Computed values

Within rev-vdW-DF2, dmap adsorbed on Ni(111) (dmap: 1-dimethylamino-2-propoxide) is found to have a smallest bond length between O of the adsorbate and Ni of the surface of 1.95 angstrom, a smallest bond length between N of the adsorbate and Ni of the surface of 2.18 angstrom, a C–C bond length in the adsorbate of 1.52 angstrom, an adsorbate C–O bond length of 1.44 angstrom and a longest carbon-nitrogen bond length in the adsorbate of 1.49 angstrom.